First-principles data

LaLuSi2 (No. 38) | DFT (PBEsol) | lowest zone-center optical phonon frequency (negative if imaginary) 109.1 cm^-1
ScCrFe2C (No. 123) | DFT-LDA | lowest zone-center optical phonon frequency (negative if imaginary) 147.6 cm^-1
CaPdSnGe (No. 160) | PET-MAD-S 1.6 (machine-learned potential) | lowest zone-center optical phonon frequency (negative if imaginary) 110.9 cm^-1
CaRhCoSnSi (No. 44) | SevenNet-0 (machine-learned potential) | lowest zone-center optical phonon frequency (negative if imaginary) 76.12 cm^-1
MnFe2CoNi (No. 42) | PET-OMat-S (machine-learned potential) | lowest zone-center optical phonon frequency (negative if imaginary) -54.19 cm^-1
NbV3Co4Si4 (Pm) | PET-OMat-S (machine-learned potential) | lowest zone-center optical phonon frequency (negative if imaginary) 148.1 cm^-1
Ga4BP5 (No. 119) | DFT (PBEsol) | lowest zone-center optical phonon frequency (negative if imaginary) 79.95 cm^-1
Na2Hg2AsP (No. 115) | PET-OMAD-S (machine-learned potential) | lowest zone-center optical phonon frequency (negative if imaginary) 41.54 cm^-1
HfWSiGe (No. 11) | PET-OMat-S (machine-learned potential) (remark: doubtful: it relaxed to a cell whose proportions differ from the given one's by over 8%) | lowest zone-center optical phonon frequency (negative if imaginary) 77.28 cm^-1
MnPtGa2 (No. 123) | MACE-MPA-0 (machine-learned potential) (remark: not the ground state) | lowest zone-center optical phonon frequency (negative if imaginary) 54.10 cm^-1
Li8Ga (No. 139) | PET-OMat-S (machine-learned potential) (remark: doubtful: it relaxed to a cell whose proportions differ from the given one's by over 8%) | lowest zone-center optical phonon frequency (negative if imaginary) 120.5 cm^-1
C8H6I2N2 (No. 29) | rVV10 | lowest zone-center optical phonon frequency (negative if imaginary) 12.99 cm^-1